At the DFT-LDA level, zinc-doped ZrO$_{2}$, monoclinic P21/c polymorph, 9.38% cation-site substitution, 4.69% of O sites vacant as compensation (stress-free, one quasi-random Zr29Zn3O61 cell) (remark: not checked against measurements) shows a shortest cell edge in the pseudocubic setting of 5.103 angstrom, a median of the three pseudocubic lattice parameters of 5.117 angstrom and a pseudocubic long-axis length of 5.252 angstrom.

At the HSE06 on r2SCAN+rVV10 geometries level, the polar Pca2₁ phase of ZrO$_{2}$ with 6.25 cat.% Mg and compensating vacancies on 3.12% of O sites (stress-free, one quasi-random Zr30Mg2O62 cell, lowest unconstrained path found for polarization reversal in 32 formula units) shows a calculated energy gap (at the transition state) of 5.46 eV.

According to ωB97M-V//PBE0-D3(BJ), the gas-phase reaction Si(nBu)(OMe)3 → Si(OMe)3 + nBu has an enthalpy of bond dissociation at 298 K of 400.4 kJ mol⁻¹, a ΔG$_{rxn}$ at 298 K and 1 bar of 340 kJ mol⁻¹, a ΔG$_{rxn}$ at 500 K and 1 bar of 297 kJ mol⁻¹ and a ΔG$_{rxn}$ at 700 K and 1 bar of 254 kJ mol⁻¹.

According to CCSD(T)//PBE0-D3(BJ), the gas-phase reaction SnH3(CF3) → SnH3 + CF3 has an enthalpy of bond dissociation at 298 K of 278.2 kJ mol⁻¹.

At the scalar-relativistic MP2 level, the F–Hf pair (neutral atoms, isolated) (lowest electronic state found, relative to the separate atoms) (remark: not checked against measurements; lacks spin-orbit coupling, which matters here) shows an interaction energy ΔE$_{int}$ at 0.8 Å of 157.4 eV, an interaction energy ΔE$_{int}$ at 0.9 Å of 91.06 eV, an interaction energy ΔE$_{int}$ at 1 Å of 52.99 eV, an interaction energy ΔE$_{int}$ at 1.1 Å of 29.66 eV, an interaction energy ΔE$_{int}$ at 1.2 Å of 14.95 eV and an interaction energy ΔE$_{int}$ at 1.3 Å of 5.595 eV.

According to binary-encounter-Bethe (BEB) theory on Hartree-Fock orbitals with an ωB97M-V threshold, gaseous NiOBr (name: bromooxonickel) (remark: not checked against measurements; its ionization threshold is unsure; Hartree-Fock's electronic state may differ from DFT's) has a total electron ionization cross section at 100 eV of 7.76 Å², a total electron ionization cross section at 200 eV of 6.43 Å², a total electron ionization cross section at 500 eV of 4.04 Å² and a total electron ionization cross section at 1000 eV of 2.55 Å².

According to HSE06 hybrid DFT, Ag$_{\mathrm{Si}}$ in Si (charge 0, spin 1/2, about Cs symmetry, nucleus: Si with 3 Si at 2.32 to 2.34 Å and 1 Ag at 2.45 Å, 4.0 Å from the atom with the most spin) (remark: not the lowest state that a search found; not HSE06's ground state; may be spin-contaminated; sensitive to the k-mesh; rough, as it's sensitive to the k-mesh; the isotropic part lacks core polarization) has a weakest principal silicon-29 hyperfine coupling of -75.2 MHz, an intermediate-magnitude principal value of the ²⁹Si hyperfine tensor of -77.3 MHz and a ²⁹Si HF tensor principal value A$_{ii}$ (largest in magnitude) of -160 MHz.

According to r2SCAN ΔSCF, a metal with a share of the trapped electrons at an O vacancy holding one H (charge -1; with two electrons trapped on metals) in amorphous mixed oxide of indium, gallium and zinc in the atomic proportions 1:4:1 (remark: not checked against measurements; a learned potential made the glass; some sites may ionize in a larger cell; some sites include a lasting rearrangement of the glass; most sites are probably less stable than at charge +1) has a Ga 2p ΔBE spread (1σ over the 7 selected sites that are Ga) of 0.39 eV.

At the detailed balance with unit sticking on optB88-vdW//rev-vdW-DF2 level, HBr adsorbed on Mo(110) (remark: the same calculation in rev-vdW-DF2 missed its lab check on binding energies) shows a log10(k$_{des}$/s⁻¹) at 200 °C of 9.8, a log10(k$_{des}$/s⁻¹) at 300 °C of 10.6 and a log10(k$_{des}$/s⁻¹) at 400 °C of 11.2.

According to RPBE//rev-vdW-DF2, splitting of chemisorbed N(CH$_{3}$)$_{3}$ into adsorbed CH$_{3}$N(CH$_{2}$)CH$_{3}$ and a hydrogen adatom on Al-terminated Al$_{3}$Ti(110) has a barrier height from the adsorbed reactant to the transition state of 1.72 eV and a saddle-point energy with respect to the gaseous reactant of 1.45 eV.

According to LAK ΔSCF on r2SCAN geometries, an O atom (of a hydroxyl; neighbours Ga at 1.97 Å (which has 5 O), Zn at 2.04 Å (5 O); H at 0.974 Å; 0.97 Å from the defect) at interstitial H (charge -1; as a hydroxyl; nearest metals Ga at 2.4 Å, Zn at 2.4 Å, Ga at 2.7 Å, Ga at 2.8 Å and Ga at 2.8 Å) in amorphous Ga-Zn-O with Ga:Zn = 1:1 (remark: a learned potential made the glass; metals trap two of the electrons, and in HSE06 such forms are almost never as stable as charge +1; includes a lasting rearrangement of the glass; without the cell's charged background, about 0.2 eV higher per unit of positive charge) has a ΔE$_{B}$(O 1s) with respect to the pristine-film O average of 0.80 eV.

At the r2SCAN+rVV10 level, wz-GaN with a cation-site Sb concentration of 33.3% (stress-free, one quasi-random Ga32Sb16N48 cell, single domain) (remark: not checked against measurements; functionals disagree widely) shows a stress-form piezoelectric constant (e33) of -1.56 C/m².

At the r2SCAN+rVV10 level, a wurtzite AlN(0001) capacitor with short-circuited Cu(111) electrodes (8 cation planes thick, fcc Cu strained to fit the film, abrupt single-domain model) (remark: the same calculation in HSE06 missed its lab check) shows an electron injection barrier at the electrode from which the polarization points away of 3.19 eV, an electron barrier Φ$_{e}$ at the interface with positive bound polarization charge of 2.80 eV, a φ$_{Bp}$ at the interface where P points from the electrode into the film of 1.73 eV and a hole barrier height for polarization directed toward the interface of 2.12 eV.

According to harmonic transition-state theory on RPBE//rev-vdW-DF2, the reaction CHCHC* → CHC* + CH* on Si/Ti-terminated C54-TiSi2(131) (axes a < b < c) has a log10 of the forward rate coefficient in s⁻¹ at 200 °C of 1.2, a log10 of the forward rate coefficient in s⁻¹ at 300 °C of 3.3, a log10 of the forward rate coefficient in s⁻¹ at 400 °C of 4.8 and a log10 of the site-normalized backward rate constant in s⁻¹ at unit coverages, 300 °C of 4.9.

At the r2SCAN+rVV10 level, a free-standing (11-20) film of 10 cation layers cut from wurtzite (P63mc) ZnO (with 4 H2O taken up on each face per 29 Å² cell) (remark: this method missed its lab check) shows a surface energy γ (mean of both faces, relative to the crystal and free H2O at 0 K) of -0.94 J m⁻² and an average adsorption energy E$_{ads}$ per H$_{2}$O molecule, referenced to the clean slab (negative if favourable) of -1.040 eV.

At the RPBE + transition-state theory with r2SCAN vibrations level, Ni$_{2}$Si (nickel silicide) (space group Pnma, No. 62) (0.2 at.% excess Ni) (remark: the same calculation in r2SCAN missed its lab check on diffusion in compounds; a lower path may exist) shows an activation energy for net-transport (not tracer) diffusion of Ni along the b axis at 300 °C of 1.76 eV, a base-10 logarithm of the net-transport diffusion coefficient of nickel along [010], as distinct from its tracer value, in cm²/s at 100 °C of -24.9, a base-10 logarithm of the net-transport diffusion coefficient of nickel along [010], as distinct from its tracer value, in cm²/s at 300 °C of -17.9 and a base-10 logarithm of the net-transport diffusion coefficient of nickel along [010], as distinct from its tracer value, in cm²/s at 400 °C of -15.6.